{"formula": "MnIr4Al5", "sg": "P4/mmm", "xc": "DFT (r2SCAN)", "electronic density of states near the Fermi level (within about 0.2 eV) [states/eV per atom]": 0.238, "near-EF spin polarization [%]": -19.55, "largest atomic spin magnetic moment [Bohr magnetons]": 2.487}
{"formula": "PbHgSe2", "sg": "Amm2", "xc": "rev-vdW-DF2", "electronic density of states near the Fermi level (within about 0.2 eV) [states/eV per atom]": 0.342, "mean magnitude of the group velocity on the Fermi surface [10⁵ m/s]": 3.827}
{"formula": "Nb8Co", "sg": "I4/mmm", "xc": "OFR2", "electronic density of states near the Fermi level (within about 0.2 eV) [states/eV per atom]": 0.935}
{"formula": "Ca2SnPbAsP", "sg": "P4mm", "xc": "rSCAN", "electronic density of states near the Fermi level (within about 0.2 eV) [states/eV per atom]": 0.225}